HSE predicts that Lu2CH2 in I-4m2, No. 119 (at the lattice parameters of Y2CH2) has a computed direct band gap of 2.241 eV. GGA-PBE predicts that Pb2InNbO6 in Amm2, No. 38 (+2% biaxial strain parallel to (100)) has a direction-averaged hole mass mh (harmonic mean) of 0.801 m_e, an energy difference ΔE with respect to the unstrained lattice of 2.890 meV per atom and a direction-averaged in-plane stress σip (positive for tension) of 1.629 GPa. GGA-PBE predicts that Cu in Fm-3m has a lattice constant a of 3.624 Å. Experiment gives Cu (Fm-3m) a = 3.615 Å (fcc, precise measurement). SCAN predicts that Na2SnMoO6 in R-3, No. 148 has an effective mass of electrons of 0.96 m_e. HSE gives ZnSiN2 in R3m a computed direct band gap of 1.841 eV. GGA-PBE predicts that Al6AsP2Sb3 in Cm (-0.8% uniaxial strain along [001]) has a volume of 25.6 Å³/atom. SevenNet-0 (machine-learned potential) predicts that Hf2ZrMoC4 in C2/m, No. 12 (under +1.5% shear between [100] and [010]) has an energy difference ΔE with respect to the unstrained lattice of 1.493 meV per atom and a shearing stress of 2.634 GPa. PET-OMAD-S (machine-learned potential) predicts that TlInN2 in Cm (+4.5% shear strain between [001] and [010]) has an energy difference ΔE with respect to the unstrained lattice of 4.314 meV per atom and a shearing stress of 1.887 GPa. PBE+U predicts that Li2CoTi3O8 in R-3m, No. 166 has a largest atomic spin magnetic moment of 2.680 Bohr magnetons. PET-MAD-S 1.6+D3(BJ) (machine-learned potential) predicts that ordered Sc0.75Al0.25N in R-3m, No. 166 (-2.4% [0001] uniaxial strain) has an energy difference ΔE with respect to the unstrained lattice of 8.451 meV per atom and a uniaxial stress (+ tensile, − compressive) of -10.94 GPa. r²SCAN predicts that N-phase NaNbO3 has a structural energy difference relative to the Cmcm form of -9.95 meV per atom. GGA-PBEsol predicts that TaVP2 in Pmm2, No. 25 has an electronic DOS in a window of about ±0.2 eV centered on the Fermi energy of 0.243 states/eV per atom.